1. SrSnO3 [Imma, no. 74], Rb_Sr defect, 1 in 6: r2SCAN substitution energy 5.31 eV
2. Nb6Mn7 [R-3m, no. 166]: r2SCAN (remark: without LO-TO splitting) highest-frequency Γ mode without LO–TO splitting 300 cm⁻¹
3. SrCo2Sb2 [I4/mmm, no. 139], (100) surface plane, 8.6 Å film: PBEsol density of electronic states g(E) within roughly 0.2 eV on either side of the Fermi level 1.003 states/eV per atom, DOS spin polarization near EF -36.03 %, largest on-site spin moment 0.898 μB
4. SmOF [Pnma]: r²SCAN+SOC largest on-site spin moment 4.788 μB, maximum absolute local orbital moment 0.612 μB
5. K2NaNbO4 [I-4, no. 82]: SevenNet-l3i5 (machine-learned potential) ΔHf -2.17 eV atom⁻¹
6. Fe3Sn, (10-10) film, about 9 Å thick, with Pb for the outermost Sn: HSE03 (remark: doubtful) work function Φ 4.26 eV
7. Pt5Cu7 [Cmmm, no. 65]: PBEsol volume per atom 13.1 A^3/atom
8. FeRh4 [I4/mmm, no. 139], Ni_Fe defect, 1 in 5: r2SCAN (remark: not the ground state) density of electronic states g(E) within roughly 0.4 eV on either side of the Fermi level 1.144 states/eV per atom, DOS spin polarization near EF 1.34 %, total magnetic moment per cell 17.36 μB, largest on-site spin moment 3.313 μB
9. Mg2Si [P-62m, no. 189], neutral Mg_Si defect (site 1 of 2), 54-atom cell, Mg-rich: MS-PBEl (remark: doubtful: it includes the strain energy of another functional's geometry) formation enthalpy 1.93 eV
10. Mg2C [Fm-3m, no. 225], (111) surface plane, 18.8 Å film: SCAN calculated band gap Eg 1.09 eV
11. CePtAl4Ge2 [R-3m, no. 166], neutral Al_i defect, 32-atom cell, from the pure elements: r2SCAN (remark: doubtful: the cell isn't fully relaxed) formation enthalpy 1.07 eV
12. Bi3Sb3Te8 [C2/m, no. 12]: HSE06 volume per atom 34.3 A^3/atom